Simulation summary

NiAlP (No. 139) by PET-OMat-S (machine-learned potential) -> bulk modulus 121 GPa
ordered In0.25Ga0.75Te0.5S0.5 (No. 156) by PET-OMat-S+D3(BJ) (machine-learned potential) -> bulk modulus 26 GPa
Ca2PtB (R3m) by SevenNet-l3i5 (machine-learned potential) -> bulk modulus 41 GPa
Al4CuIr (No. 12) by MACE-MPA-0 (machine-learned potential) -> bulk modulus 151 GPa